Q: What does HSE06 give for a freestanding sheet of InSbSeTe2 (remark: doubtful)?
A: The ionization energy is 5.77 eV.

Task: estimate the PBE result for a freestanding sheet of ordered Bi2Te1.5S1.5.
Answer: mean electron mass 0.13 m_e

Task: estimate the PBEsol result for a (110)-oriented surface of orthorhombic TiGeSi (F222, #22) (film thickness 4.2 Å).
Answer: work function 3.83 eV

Q: What does PBE+D3(BJ) give for a substitutional As impurity at the P site (As(P)) in zinc-blende AlP (F-43m, #216) (1 in every 27 substituted) (remark: doubtful: it includes the strain energy of another functional's geometry)?
A: The substitution energy is 0.38 eV.

Task: estimate the LDA result for a (11-20)-oriented surface of trigonal ordered Si0.5Ge0.25Sn0.25 (P3m1, #156) (6.2-Å-thick slab passivated with hydrogen).
Answer: theoretical smallest direct gap 2.204 eV

Q: What does PBEsol give for a (11-20) thin film of YB2 (≈12-Å-thick layer)?
A: The lattice constant a is 3.817 Å, the lattice constant b is 5.668 Å, the mean distance to the nearest neighbour is 2.059 Å and the height between the outermost atoms is 10.06 Å.

Q: What does HSE06 give for a (001)-oriented surface of monoclinic BiNaO2 (C2/c, #15) (film thickness 4.8 Å)?
A: The electron affinity is 2.10 eV.

Q: What does HSE06 give for cubic ordered Ba0.75Sr0.25S (Pm-3m, #221)?
A: The theoretical widest gap near the Fermi level is 3.142 eV and the theoretical gap between filled and empty levels is 3.142 eV.

Q: What does PBE give for a (001)-oriented surface of tetragonal Zr2HfN3 (I4/mmm, #139) (film thickness 6.9 Å)?
A: The surface energy is 1.44 J/m2.

Task: estimate the PBEsol result for neutral N in an interstitial position (N(i)) in D019 Co3W (P6_3/mmc, #194) (supercell size: 24 atoms).
Answer: largest shift of a host atom 0.188 Å

Q: What does r2SCAN give for a substitutional Ge impurity at the C site (Ge(C)) in cubic Hf4CN3 (Pm-3m, #221) (1 in every 4 substituted)?
A: The density of states within about 0.4 eV of the Fermi level is 0.284 states/eV per atom.

Q: What does HSE06 give for a (11-20)-oriented surface of trigonal ordered Sn0.25Si0.75C (P3m1, #156) (film thickness 6.4 Å)?
A: The electron affinity is 4.05 eV.

Q: What does LDA give for trigonal Fe7MnNb2Ti2 (P3m1, #156)?
A: The net moment is 0.18 μB/atom.

Task: estimate the r2SCAN result for a substitutional O impurity at the N site (O(N)) (next to 3 Si) in hexagonal ordered Sn1.5Si1.5N4 (P-6, #174) (1 in every 16 substituted).
Answer: substitution energy -0.65 eV

Task: estimate the PET-OMat-S (machine-learned potential) result for a (11-20)-oriented surface of hexagonal VNbN2 (P-6m2, #187) (film thickness 7.2 Å).
Answer: surface energy 2.14 J/m2

Task: estimate the PBEsol result for a (311)-oriented surface of cubic CaF2 (Fm-3m, #225) (film thickness 9.7 Å).
Answer: ionization energy 7.38 eV
Experimentally, CaF2 (Fm-3m) has an ionisation energy of 11.96 eV (printed as work function, Fermi energy plus half the gap).

Q: What does PBE give for a substitutional Sb impurity at the Si site (Sb(Si)) (site 5 of 6) in monoclinic ordered Hf0.25Zr0.25Ti0.5Si2 (Cm, #8) (1 in every 16 substituted)?
A: The density of states within about 0.4 eV of the Fermi level is 0.349 states/eV per atom.

Task: estimate the SCAN result for cubic ordered InSe0.75S0.25 (Pm-3m, #221) (remark: doubtful: it includes the strain energy of another functional's geometry).
Answer: energy of mixing from InSe and InS in the Fm-3m structure 6.610 meV/atom

Q: What does PBE give for a (001)-oriented surface of baddeleyite-type TiO2 (P2_1/c, #14) (film thickness 9.9 Å)?
A: The electron affinity is 4.87 eV.
Experimentally, TiO2 (rutile, P42/mnm) has an electron affinity of 4 eV (single crystal, derived from Au barrier height, assuming effective mass 9 m0, Au Schottky barrier).

Q: What does PW91 give for the (0001) surface of dhcp Al (P63/mmc) (4.7 Å film) (remark: doubtful)?
A: The density of states within about 0.2 eV of the Fermi level is 0.608 states/eV per atom.

Task: estimate the PW91 result for monoclinic ordered GeSn0.5Si1.5N4 (Cm, #8) (remark: doubtful: it includes the strain energy of another functional's geometry).
Answer: energy of formation -0.40 eV/atom

Q: What does optB88-vdW give for a (110)-oriented surface of orthorhombic ordered Ge0.5Si0.5O2 (C222_1, #20) (film thickness 15.2 Å)?
A: The electron affinity is 4.37 eV.

Task: estimate the HSE06 result for the (11-20) surface of ZnHgSSe (P3m1) (6.2 Å film).
Answer: theoretical band gap 2.51 eV

Q: What does LDA (VWN) give for a (110)-oriented surface of tetragonal InCd (P4/nmm, #129) (film thickness 8.9 Å)?
A: The density of states within about 0.2 eV of the Fermi level is 0.421 states/eV per atom.